DFT results

GGA-PBEsol run on MgScPdIn [F-43m] finished: resistivity ρ at 300 K = 26.7 μΩ·cm
MACE-MPA-0 (machine-learned potential) run on tetragonal zinc silicate [No. 121] (remark: without LO-TO splitting) finished: top zone-centre optical mode = 855 cm^-1